First-principles data

formula & case & functional & remark & E$_{removal}$ (easiest site found, any ligands from the surface) [eV] \\
\hline
Si(100)-(2×1), with one H on each dimer atom, after replacing 1.7 H per nm² by F & removal of one surface atom as SiF(g), 1.18 nm² cell & rev-vdW-DF2//r²SCAN+rVV10 & not checked against measurements; an upper bound & 5.76 \\
initially clean Cu(111) after adsorption of 18.2 S atoms per nm² & removal of one surface atom as Cu(g), surface area of 0.66 nm² per cell & rev-vdW-DF2//r²SCAN+rVV10 & not checked against measurements; a rebuilt layer, which a real surface needn't reach; an upper bound & 3.98 \\
initially clean Ge(100)-p(2×2) with buckled dimers after adsorption of 6.3 HCl molecules per nm² & removal of one surface atom as GeCl2(g), surface area of 1.28 nm² per cell & rev-vdW-DF2//r²SCAN+rVV10 & not checked against measurements; a rebuilt layer, which a real surface needn't reach; an upper bound & 0.77 \\
initially bare CoSi2(111), ending in a Si-Co-Si trilayer, after adsorbing 12.8 H per nm² & removal of one surface atom as SiH4(g), 1.10 nm² cell & r²SCAN+rVV10 & not checked against measurements; an upper bound & 2.89 \\
Si$_{0.5}$Ge$_{0.5}$(100)-(2×1), one H per dimer atom, with 4.9 HF nm⁻² adsorbed & removal of one surface atom as GeH2(g), surface area of 1.23 nm² per cell & HSE06//r²SCAN+rVV10 & not checked against measurements; a rebuilt layer, which a real surface needn't reach; an upper bound; one random arrangement of the alloy & 2.71 \\
initially bare amorphous InGaZnO$_4$ slab with 1.7 O/nm² removed and 2 Cl added in place of each & removal of one surface atom as GaCl3(g), surface area of 1.16 nm² per cell & r²SCAN+rVV10 & not checked against measurements; an upper bound; one patch of a glass that a learned potential made & 5.23 \\
F-adsorbed monolayer MoS$_2$ at a coverage of 11.5 F nm⁻² & removal of one surface atom as SF4(g), surface area of 1.40 nm² per cell & RPBE//r²SCAN+rVV10 & not checked against measurements; a rebuilt layer, which a real surface needn't reach; an upper bound; its electronic state is in doubt & 8.96 \\
initially clean Al(110) after adsorption of 2.2 I atoms per nm² & removal of one surface atom as AlI(g), surface area of 0.90 nm² per cell & RPBE//r²SCAN+rVV10 & not checked against measurements; an upper bound & 1.81 \\
originally adsorbate-free amorphous HfO$_2$ following an uptake of 7.5 HBr per nm² & removal of one surface atom as HfBr4(g), surface area of 1.20 nm² per cell & HSE06//r²SCAN+rVV10 & not checked against measurements; a rebuilt layer, which a real surface needn't reach; an upper bound; one patch of a glass that a learned potential made & 1.21 \\
initially bare AlN(10$\bar{1}$0) surface at HF coverage of 9.7 nm⁻² & removal of one surface atom as AlF3(g), surface area of 0.93 nm² per cell & rev-vdW-DF2//r²SCAN+rVV10 & not checked against measurements; a rebuilt layer, which a real surface needn't reach; an upper bound & 2.32 \\
pristine monoclinic ZrO$_2$($\bar{1}$11) slab after adding 3.0 HCl per nm² as adsorbate & removal of one surface atom as H2O(g), surface area of 1.33 nm² per cell & RPBE//r²SCAN+rVV10 & not checked against measurements; an upper bound & 1.05 \\
siloxane-bridged α-quartz SiO$_2$(0001) with 3.5 HCl/nm² adsorbed on the bare surface & removal of one surface atom as H2O(g), surface area of 1.44 nm² per cell & RPBE//r²SCAN+rVV10 & not checked against measurements; a rebuilt layer, which a real surface needn't reach; an upper bound & 0.66 \\
initially bare InP(110) surface at HF coverage of 0.7 nm⁻² & removal of one surface atom as InF(g), surface area of 1.47 nm² per cell & HSE06//r²SCAN+rVV10 & not checked against measurements; an upper bound & 2.47 \\
HCl/TiO$_2$(110) (rutile, 3.5 molecules nm⁻² adsorbed on the clean surface) & removal of one surface atom as H2O(g), surface area of 1.15 nm² per cell & rev-vdW-DF2//r²SCAN+rVV10 & not checked against measurements; a rebuilt layer, which a real surface needn't reach; an upper bound; sensitive to the slab's thickness & 1.28 \\
originally adsorbate-free amorphous Al$_2$O$_3$ following an uptake of 14.4 HF per nm² & removal of one surface atom as H2O(g), surface area of 1.11 nm² per cell & r²SCAN+rVV10 & not checked against measurements; a rebuilt layer, which a real surface needn't reach; an upper bound; one patch of a glass that a learned potential made; the slab may be too thin & 0.92 \\